Compound & Symmetry & System & Functional & Result \\
\hline
Ba$_{2}$ZnMoO$_{6}$ & Fm$\bar{3}$m, cubic & gap: HSE06, wavelength: 589, thickness: 500 & an independent-particle absorption spectrum (r²SCAN, shifted to HSE06's gap) & theoretical blueshift of the optical absorption onset from the electronic band gap 0.24 eV; n(589 nm) 2.34; birefringence at a wavelength of 589 nm 0.000 \\
K$_{2}$SnP$_{2}$ & Ibam, orthorhombic & gap: HSE06, wavelength: 589, thickness: 500 & an independent-particle absorption spectrum (r²SCAN, shifted to HSE06's gap) & theoretical blueshift of the optical absorption onset from the electronic band gap 0.32 eV; spread of the absorption onset energy E$_{onset}$ between polarisations 0.12 eV; linear absorption coefficient at a wavelength of 589 nm 0.00 per μm; photovoltaic efficiency limit for an absorber thickness of 500 nm 12.7 %; n(589 nm) 2.70; birefringence at a wavelength of 589 nm 0.381 \\
ScAlCO & R$\bar{3}$m, rhombohedral & gap: HSE06, wavelength: 589, thickness: 500 & an independent-particle absorption spectrum (r²SCAN, shifted to HSE06's gap) & theoretical blueshift of the optical absorption onset from the electronic band gap 1.75 eV; spread of the absorption onset energy E$_{onset}$ between polarisations 0.04 eV; linear absorption coefficient at a wavelength of 589 nm 0.00 per μm; photovoltaic efficiency limit for an absorber thickness of 500 nm 2.9 % \\
Li$_{3}$LuF$_{6}$ & R3, rhombohedral & gap: HSE06, wavelength: 589, thickness: 500 & an independent-particle absorption spectrum (r²SCAN+rVV10, shifted to HSE06's gap) & theoretical blueshift of the optical absorption onset from the electronic band gap 0.08 eV; spread of the absorption onset energy E$_{onset}$ between polarisations 0.03 eV; linear absorption coefficient at a wavelength of 589 nm 0.00 per μm; photovoltaic efficiency limit for an absorber thickness of 500 nm 0.0 %; n(589 nm) 1.46; birefringence at a wavelength of 589 nm 0.010 \\
InAl$_{2}$P$_{3}$ & Imm2, orthorhombic & gap: HSE06, wavelength: 589, thickness: 500 & an independent-particle absorption spectrum (r²SCAN+rVV10, shifted to HSE06's gap) & theoretical blueshift of the optical absorption onset from the electronic band gap 1.01 eV; spread of the absorption onset energy E$_{onset}$ between polarisations 0.15 eV; linear absorption coefficient at a wavelength of 589 nm 0.00 per μm; photovoltaic efficiency limit for an absorber thickness of 500 nm 2.2 %; n(589 nm) 3.02; birefringence at a wavelength of 589 nm 0.033 \\
CsCuTiSe$_{3}$ & Cmc2$_{1}$, orthorhombic & gap: own, wavelength: 589, thickness: 500 & r²SCAN+rVV10 & theoretical blueshift of the optical absorption onset from the electronic band gap 0.10 eV; theoretical Kane energy parameter of the lowest vertical band-to-band transition 0.04 eV; spread of the absorption onset energy E$_{onset}$ between polarisations 0.54 eV; linear absorption coefficient at a wavelength of 589 nm 37.15 per μm; photovoltaic efficiency limit for an absorber thickness of 500 nm 15.1 %; n(589 nm) 2.74 \\
AgLaOTe & P4/nmm, tetragonal & gap: HSE06, wavelength: 589, thickness: 500 & an independent-particle absorption spectrum (PBE, shifted to HSE06's gap) & theoretical blueshift of the optical absorption onset from the electronic band gap 0.04 eV; spread of the absorption onset energy E$_{onset}$ between polarisations 0.63 eV; linear absorption coefficient at a wavelength of 589 nm 0.00 per μm; photovoltaic efficiency limit for an absorber thickness of 500 nm 13.5 % \\
NaHfF$_{5}$ & Cmcm, orthorhombic & gap: HSE06, wavelength: 589, thickness: 500 & an independent-particle absorption spectrum (r²SCAN, shifted to HSE06's gap) & theoretical blueshift of the optical absorption onset from the electronic band gap 0.05 eV; n(589 nm) 1.45; birefringence at a wavelength of 589 nm 0.014 \\
TlSbSe2 & R3m & gap: HSE06, wavelength: 589, thickness: 500 & an independent-particle absorption spectrum (r²SCAN, shifted to HSE06's gap) & theoretical blueshift of the optical absorption onset from the electronic band gap 0.18 eV; spread of the absorption onset energy E$_{onset}$ between polarisations 0.32 eV; linear absorption coefficient at a wavelength of 589 nm 48.16 per μm; photovoltaic efficiency limit for an absorber thickness of 500 nm 12.6 % \\
CaCd(SeCN)$_{4}$ & P$\bar{1}$, triclinic & gap: HSE06, wavelength: 589, thickness: 500 & an independent-particle absorption spectrum (r²SCAN, shifted to HSE06's gap) & theoretical blueshift of the optical absorption onset from the electronic band gap 0.18 eV; spread of the absorption onset energy E$_{onset}$ between polarisations 0.10 eV \\
HgCd$_{3}$Se$_{4}$ & C2/m, monoclinic & gap: HSE06, wavelength: 589, thickness: 500 & an independent-particle absorption spectrum (r²SCAN+rVV10, shifted to HSE06's gap) & theoretical blueshift of the optical absorption onset from the electronic band gap 0.21 eV; spread of the absorption onset energy E$_{onset}$ between polarisations 0.18 eV; linear absorption coefficient at a wavelength of 589 nm 0.00 per μm; photovoltaic efficiency limit for an absorber thickness of 500 nm 15.7 %; n(589 nm) 3.22; birefringence at a wavelength of 589 nm 1.020 \\
Rb2Br3ClF2 & I4mm & gap: HSE06, wavelength: 589, thickness: 500 & an independent-particle absorption spectrum (r²SCAN, shifted to HSE06's gap) & theoretical blueshift of the optical absorption onset from the electronic band gap 1.37 eV; spread of the absorption onset energy E$_{onset}$ between polarisations 1.32 eV; linear absorption coefficient at a wavelength of 589 nm 0.00 per μm; photovoltaic efficiency limit for an absorber thickness of 500 nm 0.4 %; n(589 nm) 1.82; birefringence at a wavelength of 589 nm 0.789 \\